formula	symmetry	method	result
AlGaScN3	P3m1, No. 156	MACE-MPA-0 (machine-learned potential)	shear modulus (Hill average) 113.2 GPa; Young's modulus (Hill average) 290.9 GPa; elastic constant C11 428.3 GPa; elastic constant C12 150.1 GPa; elastic constant C13 100.7 GPa; elastic constant C33 466.8 GPa
Rb2CsCl3	P-3m1, No. 164	PET-OMAD-S (machine-learned potential)	energy of formation -1.95 eV/atom